Calculated properties

When SnGe2Si2 [Imm2] (+4.5% strain applied along the [100] axis) is calculated with GFN1-xTB (tight binding), the mean atomic volume is 25 Å³/atom.